Simulation summary

monoclinic hafnium(IV) oxide, substitutional Si impurity at the Hf site adjacent to an O monovacancy, charge -1, spin 1/2, on the O site with 3 Hf at a mean 2.08 Å, about C1 symmetry, nucleus: O with 1 Si at 1.74 Å and 2 Hf at 2.09 to 2.13 Å, 1.74 Å from the atom with the most spin | HSE06 | ¹⁷O A-tensor eigenvalue of smallest magnitude -3.77 MHz | intermediate-magnitude principal value of the ¹⁷O hyperfine tensor -4.98 MHz | principal component of A(¹⁷O) with the largest absolute value -12.4 MHz | core correction A<sub>1c</sub> to the ¹⁷O Fermi-contact hyperfine coupling 1.15 MHz
α-quartz SiO2 (space group P3221), C on O's site next to interstitial F, charge 0, spin 1/2, about C1 symmetry, nucleus: O with 2 Si at 1.61 to 1.62 Å, 2.79 Å from the atom with the most spin | HSE06 | ¹⁷O A-tensor eigenvalue of smallest magnitude -1.70 MHz | intermediate-magnitude principal value of the ¹⁷O hyperfine tensor -1.78 MHz | principal component of A(¹⁷O) with the largest absolute value -10.7 MHz | core correction A<sub>1c</sub> to the ¹⁷O Fermi-contact hyperfine coupling 2.18 MHz